Simulation summary

Within r2SCAN+rVV10, rhombohedral InGaScAlO6 (R3) (remark: doubtful: it includes the strain energy of another functional's geometry) is found to have an energy of mixing from InGaAl2O6 and InGaSc2O6 in the R3 structure of 24.55 meV/atom.